MEAM (force field) gives a (110)-oriented CsCl-type CoAl surface (8.0-Å-thick slab) a specific surface energy of 1.79 J m-2.